{"compound": "Sr2PtO3", "space_group": "Immm", "method": "r2SCAN", "b-axis hole effective mass [m_e]": 0.60, "hole effective mass along a [m_e]": 4.2}
{"compound": "orthorhombic Bi₃InSe₆", "space_group": "Cmc2₁, No. 36", "method": "r2SCAN+rVV10", "hole effective mass along a [m_e]": 1.1, "c-axis hole mass mh,c [m_e]": 1.9, "b-axis hole effective mass [m_e]": 4.7}
{"compound": "monoclinic Cs₃AgCu₂Cl₈", "space_group": "C2/m, No. 12", "method": "r2SCAN+rVV10", "b-axis hole effective mass [m_e]": 1.0, "effective hole mass along a direction tilted 2° from the c axis [m_e]": 24, "hole mass 2° off the bc-plane normal [m_e]": 32}
{"compound": "rhombohedral Tl₃Y₃PaS₈", "space_group": "R-3m, No. 166", "method": "r2SCAN+rVV10", "c-axis hole mass mh,c [m_e]": 47}
{"compound": "monoclinic La₂FeGaO₆", "space_group": "P2₁/c, No. 14", "method": "r2SCAN+U", "effective hole mass along the ab-plane normal [m_e]": 0.81, "b-axis hole effective mass [m_e]": 1.6, "hole effective mass along a [m_e]": 1.6}
{"compound": "orthorhombic Ag₂PdCl₆", "space_group": "Pnnm, No. 58", "method": "r2SCAN", "b-axis hole effective mass [m_e]": 1.4, "hole effective mass along a [m_e]": 4.0, "c-axis hole mass mh,c [m_e]": 6.4}
{"compound": "MgV2Rh3Sb3", "space_group": "Cc", "method": "r2SCAN", "effective hole mass along a direction tilted 6° from the c axis [m_e]": 1.3, "hole mass 6° off the bc-plane normal [m_e]": 6.5, "b-axis hole effective mass [m_e]": 10}
{"compound": "CaFeOSe", "space_group": "Cmc21", "method": "r2SCAN", "hole effective mass along a [m_e]": 11, "b-axis hole effective mass [m_e]": 45}
{"compound": "CsNaCd3O4", "space_group": "Cm", "method": "r2SCAN", "b-axis hole effective mass [m_e]": 1.3, "mh at 16° to [100] [m_e]": 6.8, "valence-band hole effective mass at an angle of 16° to the reciprocal axis c* [m_e]": 16}
{"compound": "tetragonal HgGaAlS₄", "space_group": "I-4, No. 82", "method": "r2SCAN", "valence-band hole effective mass within the ab plane [m_e]": 1.7, "c-axis hole mass mh,c [m_e]": 1.7}
{"compound": "Ba2CuO3", "space_group": "Immm", "method": "r2SCAN", "b-axis hole effective mass [m_e]": 0.23, "c-axis hole mass mh,c [m_e]": 6.9, "hole effective mass along a [m_e]": 29}
{"compound": "Bi2ScCrO6", "space_group": "P21/c", "method": "r2SCAN+U", "b-axis hole effective mass [m_e]": 1.4, "valence-band hole effective mass at an angle of 17° to the reciprocal axis c* [m_e]": 1.9, "mh at 17° to [100] [m_e]": 2.5}
{"compound": "Ca2Te2O7", "space_group": "Cm", "method": "r2SCAN", "mh at 3° to [100] [m_e]": 2.3, "valence-band hole effective mass at an angle of 3° to the reciprocal axis c* [m_e]": 3.2, "b-axis hole effective mass [m_e]": 14}
{"compound": "monoclinic RbPbFeBr₅", "space_group": "C2/c, No. 15", "method": "r2SCAN+U+rVV10", "b-axis hole effective mass [m_e]": 3.5, "hole mass 8° off [10−1] [m_e]": 4.8, "hole mass 14° off [101] [m_e]": 5.7}
{"compound": "sodium vanadium jarosite (NaV₃(SO₄)₂(OH)₆)", "method": "r2SCAN+U", "valence-band hole effective mass within the ab plane [m_e]": 5.5}
{"compound": "orthorhombic CaZnSnAs₂", "space_group": "Cmc2₁, No. 36", "method": "r2SCAN", "b-axis hole effective mass [m_e]": 0.40, "hole effective mass along a [m_e]": 0.82, "c-axis hole mass mh,c [m_e]": 0.92}